DFT results

intermetallic CaLaY2Ru [P4/mmm, #123] / HISS / density of states within about 0.4 eV of the Fermi level 0.774 states/eV per atom
HfZr2Ti4N7 (hafnium zirconium titanium nitride) [R3m, #160], Pb_Ti (site 1 of 4), 8.33% Pb doping / MGGAC / density of states within about 0.4 eV of the Fermi level 0.359 states/eV per atom
TiMnCu4In2 [P4/mmm] / r²SCAN / density of states within about 0.4 eV of the Fermi level 0.384 states/eV per atom / spin polarisation near the Fermi level 8.36 % / largest spin moment on one atom 4.103 μB
Ti4Mn4VFe3Al4 [P-43m, #215] / PBEsol (remark: doubtful) / density of states within about 0.4 eV of the Fermi level 0.943 states/eV per atom / spin polarisation near the Fermi level -51.26 % / largest spin moment on one atom 1.790 μB
intermetallic MgCu2In [P6_3/mmc, #194], Ag_Cu, 1 of 12 replaced / r²SCAN+rVV10 / density of states within about 0.4 eV of the Fermi level 0.266 states/eV per atom
intermetallic ZrTiMoIr [F-43m, #216] / r²SCAN+rVV10 / density of states within about 0.4 eV of the Fermi level 0.719 states/eV per atom
NbSn2S4Se2 [C2/m, #12], neutral V_Se, 27-atom supercell / rVV10 / density of states within about 0.4 eV of the Fermi level 0.316 states/eV per atom
HfNbO4 (hafnium niobium oxide) [P-42_1m, #113], neutral V_O (next to 2 Hf and 1 Nb), 24-atom supercell / WC / density of states within about 0.4 eV of the Fermi level 0.416 states/eV per atom
In5N4P [Cm, #8] / MS-B86bl / density of states within about 0.4 eV of the Fermi level 0.075 states/eV per atom
copper germanium selenide (Cu2GeSe3) [P31m, #157], Bi_Ge, 1 of 6 replaced / r²SCAN+SOC / density of states within about 0.4 eV of the Fermi level 0.388 states/eV per atom
intermetallic Ru4Rh3 [P6_3/m, #176], neutral V_Ru (next to 5 Rh and 7 Ru), 28-atom supercell / HSE12s / density of states within about 0.4 eV of the Fermi level 0.809 states/eV per atom
Zr3InCN [P-3m1, #164], neutral Zr_In, 36-atom supercell / PBEsol / density of states within about 0.4 eV of the Fermi level 0.436 states/eV per atom